Formula, Symmetry, Functional, Remark, Highest phonon wavenumber at q = 0 (without LO–TO splitting) [1/cm]
GaBN2, R3m, DFT-r2SCAN, without LO-TO splitting, 1072